Computed values

When trigonal ordered In0.5Al0.5Sb [#156] is calculated with DFT-PBEsol, the calculated smallest direct gap is 0.405 eV.
We ran HSE06@PBE on BaHgGeSe4 [Ama2] (+1.8% shear strain between [001] and [010]) and found that its calculated smallest direct gap is 2.219 eV. As measured, unstrained BaHgGeSe4 (orthorhombic, Ama2) has a band gap of 2.49 eV.
When TiGeO4 [Pmmm] is calculated with DFT-HSE06, the calculated smallest direct gap is 2.968 eV.
When cubic lead(II) titanate is calculated with PBE0, the calculated smallest direct gap is 3.427 eV.
We ran DFT (LDA) on trigonal GeSi2 [#156] and found that its calculated smallest direct gap is 0.714 eV.
We ran PBE0@PBE on rhombohedral LiNaClBr [#160] ((0001) in-plane biaxial strain of +3%) and found that its calculated smallest direct gap is 6.387 eV.
We ran DFT-PBEsol on tetragonal Cs2PdI6 [#139] and found that its calculated smallest direct gap is 0.557 eV.
We ran DFT-PBE on monoclinic NiPS3 (nickel hexathiohypodiphosphate) [#12] and found that its calculated smallest direct gap is 0.772 eV. In experiments on NiPS3 (C2/m), the optical gap is 1.6 eV (monoclinic).